Computed values

BaSrRhGe (R3m) was studied in r2SCAN meta-GGA, where its resistivity at 300 K equals 73.2 μΩ cm. MgTaCu2 (P4/mmm) was studied in HSE06 hybrid DFT, where its volume equals 15.1 Å³ per atom. Sc9Hf2Zr (Immm) (-2.25% uniaxial strain parallel to [010]) was studied in TM, where its density of states within about 0.4 eV of the Fermi level equals 1.572 states/eV per atom. Ni4GaAs3 (P-6m2) was studied in GGA-PBEsol (remark: without LO-TO splitting), where its highest zone-center phonon frequency equals 308 cm⁻¹. Within GGA-PBEsol, Ag2Ir5 (I4/mmm) is found to have a volume of 14.7 Å³ per atom. Within r2SCAN meta-GGA, MnCo2Pd (P4mm) (at a pressure of 9 GPa) is found to have a net magnetic moment of 1.93 μB per atom. MnCu (P4/mmm) was studied in LAK, where its density of states within about 0.4 eV of the Fermi level equals 0.354 states/eV per atom and its largest spin moment on one atom equals 3.892 μB. Cu4As (I4/m) (-2.4% uniaxial strain parallel to [110]) was studied in SOGGA11, where its volume equals 13.5 Å³ per atom. Cu2Al2SO3 (Cm) was studied in SevenNet-0 (machine-learned potential), where its formation energy equals -1.62 eV per atom. SrCaRuH6 (F-43m) was studied in GGA-PBEsol, where its static dielectric constant equals 11.7. Within HSE06 hybrid DFT, Ti4LiCu (Cmmm) (fixed Zr4LiCu cell) is found to have a density of states within about 0.2 eV of the Fermi level of 0.532 states/eV per atom. YRuIn5 (P4/mmm) was studied in r2SCAN meta-GGA, where its resistivity from phonons at 300 K (in the basal plane) equals 18.32 μΩ cm, its resistivity from phonons at 300 K (along c) equals 21.40 μΩ cm, its electron-phonon coupling constant λ equals 0.306 and its electrons' mean free path at 300 K equals 9.478 nm. Within r2SCAN meta-GGA, NbTiSi (Fmmm) is found to have a formation energy of -0.70 eV per atom. Within AFQMC, RbKNaF3 (Imm2) is found to have a cohesive energy of 3.729 eV/atom. Within GGA-PBEsol, RbTlPdF3Br (Pm) (under biaxial strain of +2% in the (001) plane) is found to have a mean electronic relative permittivity of 3.333 and a long-wavelength refractive index (mean over directions) of 1.826. Within SCAN, GeSSe (P-3m1) (remark: doubtful: the gap is so narrow that the bands may be inverted) is found to have a hole mass (harmonic mean over directions) of 0.494 m_e. Within PBEsol+SOC, Ag2CrInO4 (C2/m) (remark: not the ground state) is found to have a largest spin moment on one atom of 2.780 μB and a largest orbital moment on one atom, in size of 0.032 μB. Within vdW-DF3-opt2, Sr6ZrO8 (Fm-3m) (uniaxial ε_[111] = +4.5%, ε⊥ = 0) is found to have an energy relative to the unstrained cell of 16.92 meV/atom and a uniaxial stress, positive in tension of 6.990 GPa. Within PET-OMat-S (machine-learned potential), In2Ga2As3Sb (Cmm2) is found to have a formation energy of -0.21 eV per atom. GaBiO4 (Cmmm) was studied in r2SCAN meta-GGA (remark: without LO-TO splitting), where its highest zone-center phonon frequency equals 706 cm⁻¹. Within r2SCAN meta-GGA, Ge4S7O (P1) is found to have a volume of 23.2 Å³ per atom. Within r2SCAN meta-GGA, Nb3C2 (P4/mbm) is found to have an elastic constant C33 of 445.8 GPa, an elastic constant C44 of 129.8 GPa, a Poisson's ratio (Hill average) of 0.273, a longitudinal speed of sound in a polycrystal of 7.434 km/s, a transverse speed of sound in a polycrystal of 4.156 km/s and an elastic Debye temperature of 599.6 K. K2LiScI3Br3 (Cm) was studied in GGA-PBEsol, where its formation energy equals -1.68 eV per atom. Within rev-vdW-DF2, SrCaP (P2/m) is found to have a calculated band gap of 0.00 eV. Within GW (G0W0@PBEsol), CdHgZn2Se4 (P-42m) (fixed CdHgZn2S4 cell) is found to have a calculated band gap of 1.44 eV. Within PET-MAD-S 1.6 (machine-learned potential), PdCu4Sn (F-43m) is found to have a lowest optical phonon at the zone centre (negative if imaginary) of 44.94 cm⁻¹. CuGa3P2Se2 (P-4m2) was studied in HSE06 hybrid DFT, where its mean electron effective mass equals 0.13 electron masses. NaAg2BiBrCl5 (P1) was studied in r2SCAN meta-GGA, where its formation energy equals -1.11 eV per atom. Within r2SCAN meta-GGA, Ca2PH (P-3m1) is found to have a formation energy of -0.82 eV per atom. Within r2SCAN meta-GGA, Ta2V4CN2 (C2) is found to have a mean distance from the V site to its 3 nearest neighbours of 2.034 Å. Within HSE06 hybrid DFT, CaMgHf2O6 (Imm2) is found to have a calculated smallest direct gap of 5.450 eV and a hole mass (harmonic mean over directions) of 1.090 m_e. Within PET-OMAD-S (machine-learned potential), Si3Ge11 (R3m) is found to have a volume of 22.1 Å³ per atom.